r2SCAN+D3(BJ)-ATM run on trigonal In2Al6As7Sb in No. 156, Si substituting for Al (site 1 of 6), 1 in every 18 substituted (remark: doubtful) finished: total spin moment ms of the cell = 0.234 μ_B, maximum atom-resolved spin moment = 0.046 μ_B
HISS run on orthorhombic Sc2HfPd3Ge3 in No. 38 finished: density of states N(E) averaged over approximately EF ± 0.4 eV = 0.377 states/eV per atom
GAM run on monoclinic Sn3AsTe2 in No. 12 (remark: doubtful: it includes the strain energy of another functional's geometry) finished: ΔEf = 0.06 eV/atom
PBEsol run on AgInSTe in Cc finished: Debye temperature from elastic constants = 181.5 K
PBEsol run on rhombohedral Hf2NbMo3 in No. 166, Ta substituting for Hf, 1 in every 8 substituted finished: substitution energy = 0.42 eV
HSE06 run on tetragonal VO2 (vanadium dioxide) in No. 87, (100) surface plane, 10.0 Å thick film (remark: doubtful: it includes the strain energy of another functional's geometry) finished: surface energy = 0.32 J/m^2
GAM run on orthorhombic SmCoGe in No. 62 (remark: doubtful) finished: density of states N(E) averaged over approximately EF ± 0.4 eV = 3.032 states/eV per atom, degree of spin polarisation around EF = 79.40 %, maximum atom-resolved spin moment = 5.693 μ_B
mBEEF run on tetragonal YIrInGa4 in No. 123 finished: density of states N(E) averaged over approximately EF ± 0.4 eV = 0.287 states/eV per atom
MS-PBEl run on Li2RaSnSe4 in I-42m finished: directionally averaged hole effective mass (harmonic mean) = 0.899 m_0
r2SCAN run on orthorhombic V2AuS4 in No. 44 finished: atomic volume = 19.0 Å³ per atom
WC run on ThCr2Si2-type BaRh2As2 in I4/mmm, (101) surface, 3.8 Å film finished: workfunction = 4.00 eV
r2SCAN run on orthorhombic SrPdPt2O6 in No. 65, Cu substituting for Pd, 1 in every 4 substituted finished: length of lattice vector a = 7.336 Å, unit cell dimension b = 10.39 Å, c lattice constant = 3.213 Å, mean distance between the dopant and its 4 nearest neighbours = 1.980 Å, relative change in volume per atom = -0.507 %
r2SCAN run on cubic CrCo2Ge in No. 225, (110) surface plane, 6.0 Å thick film finished: magnetic moment per atom = 1.03 μ_B/atom
WC run on trigonal AlBNP in No. 156, (11-20) surface plane, 4.7 Å thick film finished: electron affinity χ = 4.03 eV
r2SCAN run on monoclinic CaCoGa4 in No. 11, Ir substituting for Co, 1 in every 4 substituted finished: density of states N(E) averaged over approximately EF ± 0.4 eV = 0.468 states/eV per atom
r2SCAN+SOC run on monoclinic K2Li2ThS4 in No. 12, (010) surface plane, 8.2 Å thick film (remark: doubtful: it includes the strain energy of another functional's geometry) finished: surface energy = 0.78 J/m^2